First-principles data

When ZnBiAsO5 (space group P-1) is calculated with r2SCAN meta-GGA, the energy of formation is -1.52 eV/atom.
We ran r²SCAN-L on ordered Sc2Si0.5Ge0.5Te (space group P2/m) and found that its energy of formation is -1.08 eV/atom.
We ran optB88-vdW on Re3S2Se2Te2 (space group P3m1) (remark: doubtful: it includes the strain energy of another functional's geometry) and found that its energy of formation is 0.03 eV/atom.
When Zn8AlGa (space group C2/m) (-1.5% biaxial strain in the (001) plane) is calculated with r2SCAN meta-GGA, the volume is 14.7 Å³/atom.
When UGe3 (space group Pm-3m) is calculated with rVV10, the elastic constant C44 is 70.77 GPa, the Poisson's ratio (Hill average) is 0.256, the longitudinal speed of sound in a polycrystal is 4.222 km/s, the transverse speed of sound in a polycrystal is 2.419 km/s and the elastic Debye temperature is 298.4 K.
When Ba2LaTaO6 (barium lanthanum tantalum oxide) (space group R-3) (+1.5% uniaxial deformation along [1-100], cell otherwise fixed) is calculated with AM05 (remark: doubtful), the mean electron mass is 0.78 m_e.
When ordered Ga0.6Al0.4P0.8Sb0.2 (space group Imm2) ((001) biaxial strain, ε = +1.5%) is calculated with r2SCAN meta-GGA (remark: doubtful), the hole mass (harmonic mean over directions) is 0.271 m_e.
We ran r2SCAN meta-GGA on cesium hexafluoromanganate(IV) (Cs2MnF6) (space group P-3m1) ((0001) biaxial strain, ε = -2%) (remark: doubtful) and found that its hole mass (harmonic mean over directions) is 7.842 m_e.
We ran PET-OMat-S (machine-learned potential) on TiCoPtZn (space group F-43m) (on the lattice of TiCoNiZn) and found that its elastic constant C11 is 269.4 GPa, its elastic constant C12 is 301.5 GPa and its elastic constant C44 is 136.9 GPa.
When C16H8N2 (space group P-1) (under 4 GPa pressure) is calculated with HSE06+D3, the longest distance from N to its first shell of neighbours is 1.155 Å and the change in volume is -17.49 %.
When Ba3As2S8 (space group P-3m1) is calculated with HLE16, the extinction coefficient at 193 nm is 1.894 and the long-wavelength refractive index (mean over directions) is 2.071.
We ran r²SCAN+rVV10 on intermetallic W2Mo3Ni (space group Cm) and found that its energy of formation is 0.32 eV/atom.
We ran r2SCAN meta-GGA on BeCu2GeS4 (space group I-4) (-0.5% biaxial strain in the (001) plane) and found that its median energy of the optical transitions is 5.482 eV, its energy relative to the unstrained cell is 0.406 meV/atom and its mean in-plane stress, positive in tension is -0.624 GPa.
When Sc2AuAl4Ge2 (scandium gold aluminum germanide) (space group I4/mmm) (with the lattice vectors of Sc2NiAl4Ge2) is calculated with r2SCAN meta-GGA, the mean distance to the nearest neighbour is 2.546 Å and the mean distance from the Au site to its 8 nearest neighbours is 2.494 Å.
When L21 MnCu2Sb is calculated with GGA-PBEsol, the volume is 14.8 Å³/atom.
We ran HSE06 hybrid DFT on ordered CdHf0.5Ti0.5O3 (space group R3) (+3% uniaxial deformation along [0001], cell otherwise fixed) and found that its mean distance to the nearest neighbour is 2.025 Å, its shortest distance from Hf to its first shell of neighbours is 2.026 Å and its longest distance from Hf to its first shell of neighbours is 2.143 Å.